SCAN gives NaBiTc$_2$O$_6$ (R32) a V/N of 11.8 Å^3/atom.
r2SCAN+rVV10 gives Ta$_2$NiO$_4$Se$_2$ (Pm) a volumetric mass density of 8.12 g cm⁻³, a decomposition energy ΔE$_d$ (compound minus competing phases) of 59 meV atom⁻¹, a cohesive energy of the solid of 6.38 eV atom⁻¹ and a density of states at the Fermi energy of 0.08 per eV per atom.
DFT-HSE06 gives In$_3$As$_5$F$_{12}$ (P6$_3$mc) a calculated direct band gap of 2.33 eV and a calculated E$_g$ (with SOC) of 2.28 eV.
DFT-r2SCAN gives Ba$_4$CuN$_3$ (C2/m) an E$_f$ of -0.40 eV atom⁻¹.
DFT-r2SCAN predicts that ScZrTa$_3$C$_5$ (R3m) has a V/N of 11.7 Å^3/atom.
spin-polarised G₀W₀@r2SCAN gives BaSr$_3$Bi$_2$Fe$_2$O$_{12}$ (P1) (start: r²SCAN) an E(lowest empty d) − E$_{CBM}$ (G0W0, r2SCAN starting point) of 0.15 eV.
r2SCAN+rVV10 gives Cr$_2$RuS$_5$ (C2/c) a V/N of 15.5 Å^3/atom.
DFT-r2SCAN gives SrCuN (P4/mmm) (spin polarisation off) a calculated E$_g$ of 0.00 eV.
r2SCAN+rVV10 predicts that BiIn$_3$Te$_6$ (P2$_1$/m) has a magnetic moment of 0.00 μB/atom.
r2SCAN+rVV10 predicts that Pt$_3$P$_7$ (Pca2$_1$) has a volumetric mass density of 8.20 g cm⁻³, a decomposition energy ΔE$_d$ (compound minus competing phases) of 21 meV atom⁻¹ and a cohesive energy of the solid of 5.02 eV atom⁻¹.
r2SCAN+rVV10 gives BiSb2Se5 (C2/m) a calculated E$_g$ of 0.20 eV.
DFT-r2SCAN predicts that MgNb$_2$N$_4$ (R$\bar{3}$m) has an E$_f$ of -0.97 eV atom⁻¹.
DFT-r2SCAN gives Li$_2$HgZnI$_4$ (100) (I$\bar{4}$2m) a surface energy γ of 0.03 J m⁻².
DFT-r2SCAN predicts that Sr$_2$Th$_4$H$_{13}$ (01$\bar{1}$2) (P3m1) has a surface energy γ of 0.84 J m⁻².
DFT-r2SCAN predicts that FeNi4SiTe2 (R3m) has a volumetric mass density of 7.00 g cm⁻³, a decomposition energy ΔE$_d$ (compound minus competing phases) of 56 meV atom⁻¹, a cohesive energy of the solid of 4.32 eV atom⁻¹ and a density of states at the Fermi energy of 0.48 per eV per atom.
r2SCAN+U gives Mo2O3 (Immm) a largest atom-resolved magnetic moment of 1.71 Bohr magnetons, a μ_0M_s of 0.00 T and an energy of the lowest non-ferromagnetic order relative to the ferromagnetic state of -233.5 meV per magnetic atom.
r2SCAN+rVV10 gives InZrSbO$_6$ (P4$_2$nm) a calculated E$_g$ of 3.21 eV.
DFT-r2SCAN gives AgZn$_5$C$_3$ (P$\bar{1}$) a volumetric mass density of 6.41 g cm⁻³, a decomposition energy ΔE$_d$ (compound minus competing phases) of 64 meV atom⁻¹, a cohesive energy of the solid of 3.63 eV atom⁻¹ and a density of states at the Fermi energy of 0.18 per eV per atom.
DFT-r2SCAN gives Al3C2N (P2/m) a calculated direct band gap of 1.03 eV.
r2SCAN+U gives Fe2GaVO6 (R3) a modulus of rigidity (G) of 88 GPa and an E-modulus of 233 GPa.
DFT-r2SCAN predicts that Mn$_2$BeSi$_3$ (P4/mmm) (remark: the magnetic order is undecided) has a magnetic moment of 0.01 μB/atom.
DFT-r2SCAN gives Cr$_2$Zn (11$\bar{2}$0) (P$\bar{3}$m1) a work function Φ of 4.52 eV.
DFT-r2SCAN gives Mo4RhB4 (C2/m) an E$_f$ of -0.47 eV atom⁻¹.
r2SCAN+U predicts that FeAlRh2O6 (Pmma) has a magnetic moment of 0.00 μB/atom.